At the HSE06 hybrid DFT level, an orthorhombic Rh-Co-Cu-Al compound Rh₂CoCu₂Al₅(0 1 0) slab (Amm2) (thickness t = 8.3 Å) shows a density of states within about 0.2 eV of the Fermi level of 0.275 states/eV per atom, a spin polarisation near the Fermi level of 17.13 % and a largest spin moment on one atom of 1.602 μB.

At the DFT (PBEsol) level, tetragonal Pd-Cu-Ga compound PdCuGa (I4mm) shows a volume of 13.4 Å³ per atom.

At the HSE03 level, a (11-20) film of PtFeO2 (about 8 Å thick (on the ordered crystal's own axes), with Co for the outermost Fe) shows a largest spin moment on one atom of 2.476 μB.

At the SCAN+rVV10 level, the (100) surface of MgAgCu2 (I4/mmm) (5.8 Å film) (remark: doubtful: it includes the strain energy of another functional's geometry) shows a surface energy of 1.34 J/m².

According to optB86b-vdW, a sheet of monoclinic ZrSnSe₄ (zirconium tin selenide) (P2₁/m) (2-layer) has an ionization energy of 6.00 eV.

At the DFT (PBEsol) level, the (1 0 0) surface plane of monoclinic InMnF₃ (indium manganese fluoride) (C2/m) (thickness t = 21.6 Å) (remark: not the ground state) shows a surface energy of 0.19 J/m².

At the r2SCAN+D3(BJ)-ATM level, orthorhombic SrCa₂Te₃ (strontium calcium telluride) (Immm) shows a volume of 33.6 Å³ per atom.

According to DFT (PBEsol), a Ru dopant on a Rh site in orthorhombic Nb-Rh-Ni compound NbRhNi₂ (Pmmn) (sublattice concentration 1/8) has a substitution energy of 0.47 eV.

At the r2SCAN meta-GGA level, Ga2In2B2AsSb5 (Pmm2) shows a volume of 25.7 Å³ per atom.

According to r2SCAN meta-GGA, an In dopant on a Zn site in monoclinic RbAgZnSe₂ (rubidium silver zinc selenide) (C2/m) (sublattice concentration 1/6) has a lattice constant a of 6.175 Å, a lattice constant b of 14.06 Å, a lattice constant c of 6.629 Å, a mean distance from the doped site to its 4 nearest neighbours of 2.769 Å and a change in volume per atom of 2.725 %.

According to DFT (PBEsol), the (101) surface of Nb5Al3 (I4/mcm) (6.8 Å film) has a density of states within about 0.2 eV of the Fermi level of 0.883 states/eV per atom.

According to r2SCAN meta-GGA, a neutral K vacancy in K2SrCr2O8 (R-3m) (26-atom cell) has a net spin moment of the cell of 0.994 μB and a largest spin moment on one atom of 0.220 μB.

According to GW (G0W0@HSE06), rhombohedral ZnIn₂SiO₆ (R-3) has a calculated widest gap near the Fermi level of 3.876 eV and a calculated gap between filled and empty levels of 3.876 eV.

At the r2SCAN meta-GGA level, a Mo dopant on a Re site (site 2 of 3) in monoclinic Cs₄Re₆Se₁₃ (cesium rhenium selenide) (C2/c) (sublattice concentration 1/12) shows a lattice constant a of 10.57 Å, a lattice constant b of 17.92 Å, a lattice constant c of 14.35 Å, a mean distance from the doped site to its 9 nearest neighbours of 2.615 Å and a change in volume per atom of 0.365 %.

According to rev-vdW-DF2, the (1 0 1) surface plane of tetragonal RbAuS₂ (rubidium gold sulfide) (P4/mbm) (thickness t = 14.5 Å) (remark: doubtful: it includes the strain energy of another functional's geometry) has a surface energy of 0.69 J/m².

At the DFT-LDA level, an O dopant on a N site in hexagonal molybdenum mononitride (P6₃/mmc) (6.25% O doping) shows a density of states within about 0.4 eV of the Fermi level of 0.475 states/eV per atom.